Compound  Space group  Functional  Result
tetragonal La3AuIn2 intermetallic  #123  DFT-HSE06  B0 53 GPa
NiAs-type aluminium arsenide  -  DFT-PBEsol  lowest ω_opt(Γ) (< 0 if imaginary) 154.8 cm⁻¹